DFT results

Within LAK on r2SCAN geometries, heavily P-doped 4H-SiC (P6_3mc) with 2.08% substitution on the C sublattice (1.0×10²¹ cm⁻³) (periodic array of neutral dopants, site beside 4 Si (hexagonal), at the undoped r2SCAN lattice, site symmetry 3m, no spin-orbit coupling) (remark: not checked against measurements; another form is close in energy, and other methods may prefer it) is found to have a Fermi level above the conduction band edge of 0.301 eV.